DFT results

HISS run on RhAl2In (I-4m2) finished: density of states within about 0.2 eV of the Fermi level = 0.396 states/eV per atom, mean Fermi velocity = 4.487 10⁵ m/s
LDA run on K2PI5 (I4mm) finished: hole mass (harmonic mean over directions) = 0.851 m_e
PET-OMAD-S+D3(BJ) (machine-learned potential) run on AsPS3 (Pc) (remark: doubtful: it relaxed to a cell whose proportions differ from the given one's by over 8%) finished: shear modulus (Hill average) = 22.57 GPa, Young's modulus (Hill average) = 53.51 GPa, highest zone-centre vibration of the computed cell = 460.1 cm⁻¹, energy of mixing from As2S3 and P2S3 in the P21/c structure = -0.038 meV/atom, Poisson's ratio (Hill average) = 0.186
optB88-vdW run on ZrTiWSi6 (P2) (remark: doubtful: it includes the strain energy of another functional's geometry) finished: formation energy = -0.35 eV/atom